First-principles data

LDA run on Zn3SiGe2C3S3 in P31m, #157, P31m order with 33% unlike pairs (remark: doubtful: it includes the strain energy of another functional's geometry) finished: energy relative to the P31m ordering with 67% unlike pairs = 5.109 meV per atom